Calculated properties

gas-phase reaction Rh(tfac)3 → Rh(tfac)2 + tfac, tfac: trifluoroacetylacetonato by PBE0-D3(BJ) (remark: not checked against measurements) → bond dissociation energy at 298 K (as an enthalpy) 285.0 kJ mol⁻¹, molar reaction entropy Δ_rS_m at 298 K and 1 bar 238 J/(mol K)
gas-phase reaction BiMe2F → BiMe2 + F by ωB97M-V//PBE0-D3(BJ) (remark: not checked against measurements) → bond dissociation energy at 298 K (as an enthalpy) 419.7 kJ mol⁻¹, Gibbs free energy of reaction at 298 K and 1 bar 381 kJ mol⁻¹, Gibbs free energy of reaction at 500 K and 1 bar 355 kJ mol⁻¹, Gibbs free energy of reaction at 700 K and 1 bar 328 kJ mol⁻¹
the gas-phase reaction TiCp(NH2)3 → TiCp(NH2)2 + NH2 by ωB97M(2)//PBE0-D3(BJ) (remark: not checked against measurements) → bond dissociation energy at 298 K (as an enthalpy) 321.8 kJ mol⁻¹
gas-phase reaction SnF2Cl2 → SnFCl2 + F by PBE0-D3(BJ) → bond dissociation energy at 298 K (as an enthalpy) 433.7 kJ mol⁻¹, molar reaction entropy Δ_rS_m at 298 K and 1 bar 146 J/(mol K)
gas-phase reaction Ru(hfac)2(CO)2 → Ru(hfac)(CO)2 + hfac, hfac: hexafluoroacetylacetonato by r2SCAN-D4//PBE0-D3(BJ) (remark: not checked against measurements) → bond dissociation energy at 298 K (as an enthalpy) 343.7 kJ mol⁻¹
gas-phase reaction GeCl3(OSiMe3) → GeCl3 + OSiMe3 by r2SCAN-D4//PBE0-D3(BJ) (remark: not checked against measurements) → bond dissociation energy at 298 K (as an enthalpy) 401.3 kJ mol⁻¹
gas-phase reaction Ir(EtCp)(CO)2 → Ir(CO)2 + EtCp by CCSD(T)//PBE0-D3(BJ) (remark: not checked against measurements; spin-orbit coupling is treated only roughly) → bond dissociation energy at 298 K (as an enthalpy) 400.1 kJ mol⁻¹
gas-phase reaction MoH4 → MoH3 + H by CCSD(T)//PBE0-D3(BJ) (remark: not checked against measurements) → bond dissociation energy at 298 K (as an enthalpy) 243.9 kJ mol⁻¹